DFT results

Lu₂CoGaO₆ (P2₁/c) by r2SCAN+U → formation energy -2.81 eV per atom
KFe(CN)₃ (Fm-3m) by r2SCAN+rVV10 → formation energy -0.17 eV per atom
TaW₃O₈ (P3m1) by r2SCAN → formation energy -2.28 eV per atom
C40 TaSi2 (P6422) by PBE → formation energy -0.48 eV per atom [measured: formation enthalpy -28.5 kcal/mol (hexagonal, 298 K)]